Computed values

r2SCAN+rVV10 gives Ca₂Ba₂P₂Se (I4/mmm, #139) a DOS effective mass md* of the conduction band of 0.46 m₀, an effective density of states at the conduction band edge at 300 K of 7.8e+18 cm^-3, a spacing of the two lowest CBs of 0.76 eV, a hole eff. mass of 0.70 m₀, a valence-band density-of-states effective mass of 2.1 m₀ and an effective density of states in the valence band at 300 K of 7.5e+19 cm^-3.
r2SCAN+rVV10 predicts that SnSr₃Se₄ (Pmm2, #25) has a DOS effective mass md* of the conduction band of 0.63 m₀, an effective density of states at the conduction band edge at 300 K of 1.3e+19 cm^-3, a spacing of the two lowest CBs of 1.18 eV, a hole eff. mass of 0.31 m₀, a valence-band density-of-states effective mass of 0.63 m₀ and an effective density of states in the valence band at 300 K of 1.3e+19 cm^-3.
DFT-r2SCAN gives NaCu2H3S2O10 (C2/m) a DOS effective mass md* of the conduction band of 19 m₀, an effective density of states at the conduction band edge at 300 K of 2.1e+21 cm^-3, an energy difference from the first conduction band to the next with the same spin of 3.49 eV, a hole eff. mass of 9.7 m₀, a valence-band density-of-states effective mass of 9.1 m₀ and an effective density of states in the valence band at 300 K of 6.9e+20 cm^-3.
DFT-r2SCAN gives Na2AgNpO6 (C2/m) (remark: Its Ag is formally divalent, but has no moment here. Opposed spins weren't tried, and may lie lower and have a far wider gap, so this state and its values may be false) a DOS effective mass md* of the conduction band of 2.7 m₀, an effective density of states at the conduction band edge at 300 K of 1.1e+20 cm^-3, a spacing of the two lowest CBs of 0.38 eV, a hole eff. mass of 2.6 m₀, a valence-band density-of-states effective mass of 4.9 m₀ and an effective density of states in the valence band at 300 K of 2.7e+20 cm^-3.
DFT-r2SCAN gives Pb2WO5 (C2/m) a DOS effective mass md* of the conduction band of 1.2 m₀, an effective density of states at the conduction band edge at 300 K of 3.2e+19 cm^-3, a spacing of the two lowest CBs of 0.55 eV, a hole eff. mass of 2.2 m₀, a valence-band density-of-states effective mass of 4.3 m₀ and an effective density of states in the valence band at 300 K of 2.3e+20 cm^-3.
r2SCAN+rVV10 gives CdPb₃Se₄ (R3̄m, #166) a DOS effective mass md* of the conduction band of 0.73 m₀, an effective density of states at the conduction band edge at 300 K of 1.6e+19 cm^-3, a spacing of the two lowest CBs of 0.97 eV, a hole eff. mass of 0.28 m₀, a valence-band density-of-states effective mass of 0.27 m₀ and an effective density of states in the valence band at 300 K of 3.5e+18 cm^-3.
r2SCAN+rVV10 predicts that Sb₃SeBr₇ (P3m1, #156) has a DOS effective mass md* of the conduction band of 0.64 m₀, an effective density of states at the conduction band edge at 300 K of 1.3e+19 cm^-3, a spacing of the two lowest CBs of 0.51 eV, a hole eff. mass of 2.6 m₀, a valence-band density-of-states effective mass of 8.0 m₀ and an effective density of states in the valence band at 300 K of 5.7e+20 cm^-3.
DFT-r2SCAN predicts that InS (indium monosulfide) (I4/mmm, #139) has a DOS effective mass md* of the conduction band of 0.85 m₀, an effective density of states at the conduction band edge at 300 K of 1.9e+19 cm^-3, a spacing of the two lowest CBs of 3.77 eV, a hole eff. mass of 0.29 m₀, a valence-band density-of-states effective mass of 0.75 m₀ and an effective density of states in the valence band at 300 K of 1.6e+19 cm^-3.
r2SCAN+rVV10 predicts that cubic Rb₂HgC₄N₄ has a DOS effective mass md* of the conduction band of 13 m₀, an effective density of states at the conduction band edge at 300 K of 1.1e+21 cm^-3, a spacing of the two lowest CBs of 0.00 eV, a hole eff. mass of 22 m₀, a valence-band density-of-states effective mass of 24 m₀ and an effective density of states in the valence band at 300 K of 2.9e+21 cm^-3.
r2SCAN+rVV10 predicts that RbHgPuSe3 (Cmcm) has a DOS effective mass md* of the conduction band of 5.2 m₀, an effective density of states at the conduction band edge at 300 K of 3e+20 cm^-3, an energy difference from the first conduction band to the next with the same spin of 0.03 eV, an energy of the opposite-spin conduction band minimum above the CBM of 0.14 eV, a hole eff. mass of 1.1 m₀ and a valence-band density-of-states effective mass of 0.79 m₀.
DFT-r2SCAN gives Bi₃TlLi₂S₆ (C2/m, #12) a DOS effective mass md* of the conduction band of 0.26 m₀, an effective density of states at the conduction band edge at 300 K of 3.3e+18 cm^-3, a spacing of the two lowest CBs of 1.06 eV, a hole eff. mass of 0.39 m₀, a valence-band density-of-states effective mass of 0.78 m₀ and an effective density of states in the valence band at 300 K of 1.7e+19 cm^-3.
r2SCAN+rVV10 predicts that SnRb₂Cl₄F₂ (C2/m, #12) has a DOS effective mass md* of the conduction band of 0.96 m₀, an effective density of states at the conduction band edge at 300 K of 2.4e+19 cm^-3, a spacing of the two lowest CBs of 3.11 eV, a hole eff. mass of 2.0 m₀, a valence-band density-of-states effective mass of 5.0 m₀ and an effective density of states in the valence band at 300 K of 2.8e+20 cm^-3.